Ca2LaGeN [P4/mmm], (110) surface by DFT (r2SCAN) => ionization potential 1.92 eV
Ga2Mg2S5(0001) [No. 164] by r²SCAN+rVV10 => ionization potential 5.77 eV
SnMg3Cs2P4(0 0 1) [No. 72] by DFT (r2SCAN) => ionization potential 2.34 eV
Ge-III(1 0 1) by DFT (r2SCAN) => ionization potential 5.13 eV [observed: Ge (Fd-3m): ionisation energy = 4.8 eV (photoelectric threshold)]
ScMgSbTe [P63mc], (10-10) surface by r²SCAN+rVV10 => ionization potential 4.97 eV
Be2CdSe3(1 0 0) [No. 36] by r²SCAN+rVV10 => ionization potential 6.51 eV
Zn3HgTe4(1 0 2) [No. 121] by DFT (r2SCAN) => ionization potential 5.34 eV
monoclinic NbLaO4(0 1 0) by DFT (r2SCAN) => ionization potential 7.15 eV
Sb2TeSe2 [R-3m], (0001) surface by r²SCAN+rVV10 => ionization potential 5.41 eV
Ba3BO3As(10-12) [No. 194] by r²SCAN+rVV10 => ionization potential 1.97 eV
SnAg2Te2S(1 0 0) [No. 36] by r²SCAN+rVV10 => ionization potential 5.12 eV
SnScCuS3(0 0 1) [No. 62] by DFT (r2SCAN) => ionization potential 4.64 eV
La2CaO4(1 0 0) [No. 64] by DFT (r2SCAN) => ionization potential 5.28 eV
brownmillerite GaMnSr2O5(0 1 0) by DFT (r2SCAN) => ionization potential 5.11 eV
BeCdS2(1 0 0) [No. 33] by DFT-PBEsol => ionization potential 6.19 eV
Cd2SiS4(1 0 1) [No. 121] by DFT (r2SCAN) => ionization potential 6.57 eV